Computed values

With DFT (r2SCAN), we obtain for the 10 non-hydroxyl O atoms (those within 4 Å of the defect) at interstitial H (charge +1; as a hydroxyl; nearest metals Ga at 2.4 Å, In at 2.7 Å, Ga at 2.8 Å, Zn at 2.9 Å and In at 3.5 Å) in a-InGaZnO₄ at a low density of 5.53 g/cm³ (remark: not checked against measurements; a learned potential made the glass; without the cell's charged background, about 0.2 eV higher per unit of positive charge) an average initial-state O 1s core-level binding energy shift relative to the same atoms in the defect-free structure of 0.01 eV.